amorphous In-Ga oxide (In:Ga = 1:2), Ga atom (bonded to 5 O; 3.76 Å from the defect) at an O vacancy holding one H (charge -1; as H on metal; the missing O was bonded to 2 In and 1 Ga; nearest metals In at 1.9 Å, In at 1.9 Å, Ga at 1.9 Å, In at 3.3 Å and Ga at 3.5 Å) | r2SCAN (remark: such values missed their lab check; a learned potential made the glass; metals trap two of the electrons, and in HSE06 such forms are almost never as stable as charge +1) | ⁷¹Ga QCC (C_Q) 21.5 MHz | EFG asymmetry parameter η 0.20
a-In–Ga–Zn–O with cation ratio In:Ga:Zn = 1:4:1, Ga atom (bonded to 5 O at 1.86 to 2.03 Å), undefected host, quenched structure no. 4 | HSE06 on r²SCAN geometries (remark: such values missed their lab check; a learned potential made the glass) | ⁷¹Ga QCC (C_Q) -11.7 MHz
Ga<sub>2</sub>O<sub>3</sub> with an amorphous structure, Ga atom (bonded to 6 O; to 5 O without the defect; 3.90 Å from the defect) at interstitial H (charge -1; as H on metal; nearest metals Ga at 1.5 Å, Ga at 2.2 Å, Ga at 2.7 Å, Ga at 2.8 Å and Ga at 2.9 Å) | HSE06 on r²SCAN geometries (remark: such values missed their lab check; a learned potential made the glass; usually not the lowest form at this charge) | ⁷¹Ga QCC (C_Q) -10.9 MHz
a-In–Ga–Zn–O with cation ratio In:Ga:Zn = 3:1:2, Ga atom (bonded to 4 O; 3.14 Å from the defect) at an O vacancy with one H 2.8 Å away (charge -1; as H on metal; the missing O was bonded to 2 In, 1 Ga and 1 Zn; the metals nearest to the vacant site are In at 1.5 Å, In at 2.1 Å, Zn at 2.2 Å, Ga at 2.2 Å and Ga at 3.4 Å) | HSE06 on r²SCAN geometries (remark: such values missed their lab check; a learned potential made the glass; metals trap two of the electrons, and in HSE06 such forms are almost never as stable as charge +1) | ⁷¹Ga QCC (C_Q) -16.0 MHz
amorphous In-Ga-Zn oxide (In:Ga:Zn = 1:1:2), Ga atom (bonded to 4 O; 3.96 Å from the defect) at an O vacancy (charge +2; the missing O was bonded to 4 Zn; nearest metals Zn at 2.2 Å, Zn at 2.5 Å, Zn at 2.6 Å, Ga at 3.3 Å and Ga at 3.6 Å) | HSE06 on r²SCAN geometries (remark: such values missed their lab check; a learned potential made the glass) | ⁷¹Ga QCC (C_Q) 17.4 MHz
a-In–Ga–Zn–O with cation ratio In:Ga:Zn = 1:3:6, Ga atom (bonded to 4 O; 3.41 Å from the defect) at interstitial H (charge -1; as a hydroxyl; nearest metals Zn at 2.5 Å, Zn at 2.6 Å, In at 2.7 Å, In at 2.8 Å and In at 3.1 Å) | r2SCAN (remark: such values missed their lab check; a learned potential made the glass; metals trap two of the electrons, and in HSE06 such forms are almost never as stable as charge +1) | ⁷¹Ga QCC (C_Q) -22.0 MHz | EFG asymmetry parameter η 0.56
amorphous Ga-Zn-O with Ga:Zn = 5:1, Ga atom (bonded to 5 O at 1.81 to 2.13 Å), undefected host, quenched structure no. 4 | HSE06 on r²SCAN geometries (remark: such values missed their lab check; a learned potential made the glass) | ⁷¹Ga QCC (C_Q) 20.5 MHz
a-In–Ga–Zn–O with cation ratio In:Ga:Zn = 2:3:1, Ga atom (bonded to 4 O; to 5 O without the defect; 2.40 Å from the defect) at an O vacancy holding one H (charge +1; as H on metal; the missing O was bonded to 3 In and 1 Ga; nearest metals In at 2.3 Å, In at 2.4 Å, Ga at 2.4 Å, In at 2.5 Å and Ga at 2.8 Å) | r2SCAN (remark: such values missed their lab check; a learned potential made the glass) | ⁷¹Ga QCC (C_Q) 12.9 MHz | EFG asymmetry parameter η 0.58
amorphous Ga-Zn-O with Ga:Zn = 2:1, Ga atom (bonded to 4 O; 3.53 Å from the defect) at interstitial H (charge -1; as H on metal; nearest metals Ga at 1.6 Å, Ga at 3.3 Å, Ga at 3.4 Å, Ga at 3.5 Å and Ga at 3.5 Å) | LAK on r²SCAN geometries (remark: such values missed their lab check; a learned potential made the glass; usually not the lowest form at this charge) | ⁷¹Ga QCC (C_Q) -14.6 MHz
amorphous Ga-Zn-O with Ga:Zn = 1:5, Ga atom (bonded to 4 O; 2.87 Å from the defect) at an O vacancy (charge +2; the missing O was bonded to 2 Ga and 1 Zn; nearest metals Zn at 2.3 Å, Ga at 2.9 Å, Ga at 2.9 Å, Zn at 3.0 Å and Zn at 3.2 Å) | HSE06 on r²SCAN geometries (remark: such values missed their lab check; a learned potential made the glass; includes a lasting rearrangement of the glass) | ⁷¹Ga QCC (C_Q) 16.0 MHz
a-In–Ga–Zn–O with cation ratio In:Ga:Zn = 3:2:1, Ga atom (bonded to 4 O at 1.83 to 1.90 Å), undefected host, quenched structure no. 6 | r2SCAN (remark: such values missed their lab check; a learned potential made the glass) | ⁷¹Ga QCC (C_Q) 16.4 MHz | EFG asymmetry parameter η 0.14
a-In–Ga–Zn–O with cation ratio In:Ga:Zn = 1:2:1, Ga atom (bonded to 5 O at 1.86 to 2.04 Å), undefected host, quenched structure no. 8 | HSE06 on r²SCAN geometries (remark: such values missed their lab check; a learned potential made the glass) | ⁷¹Ga QCC (C_Q) 9.7 MHz